| Formula | Space group | Case | Theory | Remark | Result | experimental value |
|---|---|---|---|---|---|---|
| rock-salt vanadium monoxide | - | - | PBEsol | - | unit-cell edge length a 4.131 Å; density 6.308 g/cc; nearest-neighbor distance averaged over all atoms 2.065 Å | a = 4.062 Å (cubic), density = 5.758 g/cm³ |
| W2Mo2S5Te3 | Cm | -0.75% biaxial strain in the (010) plane | PBE+D3(BJ) | - | unit-cell edge length a 15.74 Å; b lattice parameter 3.290 Å; unit-cell edge length c 11.15 Å; density 7.432 g/cc; nearest-neighbor distance averaged over all atoms 2.472 Å; shortest Mo–X distance (X in the first shell) 2.398 Å | - |
| InGa2Al2As5 | I-4m2 | +2% biaxial strain in the (001) plane | PBEsol | - | unit-cell edge length a 4.150 Å; unit-cell edge length c 28.19 Å; density 4.670 g/cc; nearest-neighbor distance averaged over all atoms 2.495 Å; shortest Ga–X distance (X in the first shell) 2.480 Å; maximum first-shell Ga–neighbour separation r_max 2.489 Å | - |
| CaIn2 | P63/mmc | - | r²SCAN | - | unit-cell edge length a 4.904 Å; unit-cell edge length c 7.811 Å; density 5.507 g/cc; nearest-neighbor distance averaged over all atoms 3.035 Å | a = 4.9, c = 7.75 Å (CaIn2 type) |
| ScInAlN3 | I4mm | +1% uniaxial strain along [110] | PBEsol | - | unit-cell edge length a 3.165 Å; unit-cell edge length c 13.10 Å; density 5.792 g/cc; nearest-neighbor distance averaged over all atoms 2.073 Å; shortest N–X distance (X in the first shell) 2.027 Å; maximum first-shell N–neighbour separation r_max 2.416 Å | - |
| Si2GeSn | R3m | - | PBE | - | unit-cell edge length a 4.111 Å; unit-cell edge length c 20.33 Å; density 4.145 g/cc; nearest-neighbor distance averaged over all atoms 2.473 Å; shortest Ge–X distance (X in the first shell) 2.414 Å; maximum first-shell Ge–neighbour separation r_max 2.590 Å | - |
| K2AgFeF6 | Fm-3m | +2% uniaxial strain along [111] | PBE | not the ground state | unit-cell edge length a 8.741 Å; density 3.541 g/cc; nearest-neighbor distance averaged over all atoms 2.229 Å; shortest Ag–X distance (X in the first shell) 2.400 Å; maximum first-shell Ag–neighbour separation r_max 2.400 Å; mean ε_trans -0.944 % | - |
| K3TaNb2O9 | Cmmm | -1% uniaxial strain along [010] | PBEsol | - | unit-cell edge length a 5.664 Å; b lattice parameter 16.75 Å; unit-cell edge length c 3.992 Å; density 5.509 g/cc; nearest-neighbor distance averaged over all atoms 2.149 Å; shortest Nb–X distance (X in the first shell) 1.986 Å | - |
| Hf2Nb2CN3 | Pm | - | r²SCAN | - | unit-cell edge length a 5.509 Å; b lattice parameter 3.168 Å; unit-cell edge length c 5.555 Å; density 10.88 g/cc; nearest-neighbor distance averaged over all atoms 2.200 Å; β (conventional cell) 110.1 degrees | - |
| MoWO5 | I4mm | at 8 GPa | PBE | - | unit-cell edge length a 5.246 Å; unit-cell edge length c 8.600 Å; density 5.049 g/cc; nearest-neighbor distance averaged over all atoms 1.854 Å; mean bond length between the Mo site and its 5 nearest neighbours 1.875 Å | - |
| CoNi3Si8 | P4/mmm | - | LDA | - | unit-cell edge length a 3.761 Å; unit-cell edge length c 10.63 Å; density 5.075 g/cc; nearest-neighbor distance averaged over all atoms 2.288 Å | - |
| InAlPAs | R3m | - | LDA | - | unit-cell edge length a 4.048 Å; unit-cell edge length c 19.95 Å; density 4.359 g/cc; nearest-neighbor distance averaged over all atoms 2.455 Å | - |
| Sn2PtSSe5 | - | sheet | PBEsol | - | unit-cell edge length a 3.741 Å; b lattice parameter 19.32 Å; nearest-neighbor distance averaged over all atoms 2.552 Å; vertical distance between the top and bottom atoms 3.226 Å; shortest Pt–X distance (X in the first shell) 2.416 Å; maximum first-shell Pt–neighbour separation r_max 2.510 Å | - |
| Hf2ZrTaO8 | Amm2 | - | PBEsol | - | unit-cell edge length a 3.565 Å; b lattice parameter 7.136 Å; unit-cell edge length c 10.21 Å; density 9.677 g/cc; nearest-neighbor distance averaged over all atoms 2.055 Å; shortest Zr–X distance (X in the first shell) 2.081 Å | - |
| Ag3Cu3AlSn | Pm | +1.2% biaxial strain in the (001) plane | r²SCAN | - | unit-cell edge length a 4.858 Å; b lattice parameter 4.465 Å; unit-cell edge length c 5.769 Å; density 8.758 g/cc; nearest-neighbor distance averaged over all atoms 2.669 Å; shortest Ag–X distance (X in the first shell) 2.721 Å | - |
| Sb2POCl | P4/nmm | - | PBEsol | - | unit-cell edge length a 3.874 Å; unit-cell edge length c 13.58 Å; density 5.312 g/cc; nearest-neighbor distance averaged over all atoms 2.546 Å | - |
| Li2AuSb | F-43m | - | r²SCAN | - | unit-cell edge length a 6.544 Å; density 7.882 g/cc; nearest-neighbor distance averaged over all atoms 2.834 Å; shortest Au–X distance (X in the first shell) 2.834 Å; maximum first-shell Au–neighbour separation r_max 2.834 Å | a = 6.441 Å (ordered Zintl phase) |
| Sc2InGaO6 | P-3m1 | +0.75% uniaxial strain along [0001] | PBE | - | unit-cell edge length a 3.398 Å; unit-cell edge length c 12.69 Å; density 4.850 g/cc; nearest-neighbor distance averaged over all atoms 2.091 Å; shortest In–X distance (X in the first shell) 2.243 Å; maximum first-shell In–neighbour separation r_max 2.243 Å | - |
| Sn6PbSi3 | Cm | - | r²SCAN | - | unit-cell edge length a 22.86 Å; b lattice parameter 4.428 Å; unit-cell edge length c 6.289 Å; density 5.436 g/cc; nearest-neighbor distance averaged over all atoms 2.594 Å; β (conventional cell) 105.6 degrees | - |
| Pt2Ni2GeSi3 | Pm | -2.4% biaxial strain in the (010) plane | PBEsol | - | unit-cell edge length a 5.270 Å; b lattice parameter 3.620 Å; unit-cell edge length c 5.662 Å; density 10.22 g/cc; nearest-neighbor distance averaged over all atoms 2.363 Å; shortest Ni–X distance (X in the first shell) 2.350 Å | - |
| Fe2Co2PtNi | Amm2 | -1.2% biaxial strain in the (010) plane | PBEsol | - | unit-cell edge length a 3.470 Å; b lattice parameter 3.697 Å; unit-cell edge length c 10.71 Å; density 11.68 g/cc; nearest-neighbor distance averaged over all atoms 2.467 Å; shortest Fe–X distance (X in the first shell) 2.439 Å | - |
| NbW2MoSe8 | Pmm2 | - | PBE+D3(BJ) | - | unit-cell edge length a 3.314 Å; b lattice parameter 12.62 Å; unit-cell edge length c 5.742 Å; density 8.216 g/cc; nearest-neighbor distance averaged over all atoms 2.538 Å; shortest W–X distance (X in the first shell) 2.531 Å | - |
| HgZnSSe | P3m1 | -3% biaxial strain in the (0001) plane | PBE | - | unit-cell edge length a 3.996 Å; unit-cell edge length c 28.03 Å; density 6.460 g/cc; nearest-neighbor distance averaged over all atoms 2.459 Å; shortest Zn–X distance (X in the first shell) 2.333 Å; maximum first-shell Zn–neighbour separation r_max 2.472 Å | - |
| In5GaN6 | P3m1 | -3% uniaxial strain along [11-20] | r²SCAN | - | unit-cell edge length a 3.495 Å; unit-cell edge length c 17.10 Å; density 6.828 g/cc; nearest-neighbor distance averaged over all atoms 2.095 Å; shortest In–X distance (X in the first shell) 2.131 Å; maximum first-shell In–neighbour separation r_max 2.183 Å | - |